Simulation summary

| formula | space group | method | remark | Debye temperature from elastic wave velocities [K] |
|---|---|---|---|---|
| ordered ZnSe<sub>0.8</sub>Te<sub>0.2</sub> | Imm2 | GGA-PBEsol | - | 262.0 |
| LiGeP | P3m1 | DFT-LDA | - | 350.0 |
| ScKS<sub>2</sub> | P-3m1 | HSE06 hybrid DFT | - | 397.0 |
| SrC2-II | C2/c | r2SCAN meta-GGA | - | 280.6 |
| AlGa<sub>2</sub>NAs<sub>2</sub> | P3m1 | GGA-PBEsol | - | 342.2 |
| ordered PbGe<sub>0.5</sub>Sn<sub>0.5</sub> | Pmm2 | GGA-PBEsol | - | 141.2 |
| Li<sub>2</sub>RbCsCl<sub>4</sub> | Amm2 | PET-OMat-S (machine-learned potential) | - | 190.4 |
| YLi<sub>2</sub>SbTe<sub>2</sub>Se<sub>2</sub> | P2/m | PET-OMAD-S (machine-learned potential) | - | 233.8 |
| Hg<sub>4</sub>CdS<sub>3</sub>Te<sub>2</sub> | Cm | SevenNet-l3i5 (machine-learned potential) | - | 142.9 |
| TiCu2 | P6/mmm | GGA-PBEsol | - | 415.8 |
| CrMoTi<sub>2</sub> | Fm-3m | GGA-PBEsol | not the ground state | 340.1 |
| ZnHgCd<sub>2</sub>TeSe<sub>2</sub>S | Pm | BEEF-vdW | - | 175.6 |